crystal, case, theory, remark, smallest bond length between C of the adsorbate and Mo of the surface [Å], C–H bond length in the adsorbate [Å]
CH3 adsorbed on Mo(110) precovered with 10.7 O per nm², 1.12 nm² cell, rev-vdW-DF2, the layer has a lower arrangement that the search missed, 2.30, 1.11